Simulation summary

CF2 adsorbed on diamond(111), with one H on each top C atom (coverage 1.14 per nm², intact) was studied in r²SCAN+rVV10, where its shortest nonbonded distance from adsorbate C to surface H equals 2.34 Å and its largest change in C-F bond length on adsorption equals 0.004 Å.
CO on Si(111) terminated by one OH group per surface Si atom (adsorbed as the whole molecule, 0.87 per square nanometre) was studied in r²SCAN+rVV10 (remark: an idealized termination), where its shortest nonbonded distance from adsorbate C to surface H equals 2.10 Å and its largest change in C-O bond length on adsorption equals -0.001 Å.